Computed values

| Formula | Symmetry | Theory | Result |
|---|---|---|---|
| Na$_3$NiPd$_3$O$_8$ | C2/m | DFT-HSE06 | theoretical least direct gap 1.81 eV |
| Cu$_2$SnSeS$_2$ | Cmc2$_1$ | DFT-r2SCAN | sunlight absorbed by an opaque piece 68 %; daylight through a 10 nm film 49 %; width of hyperbolic range 0.00 eV; mean interband ε2 from 800 to 2500 nm 5.8 |
| Ba$_5$Sb$_2$P | C2/c | r2SCAN+rVV10 | bulk modulus 27 GPa |
| Tl$_3$CeY$_3$Se$_8$ | R$\bar{3}$m | r2SCAN+rVV10 | energy above hull 39 meV/atom; cohesive energy 4.70 eV/atom; density 6.01 g/cm³; formation energy with spin-orbit coupling -1.601 eV/atom |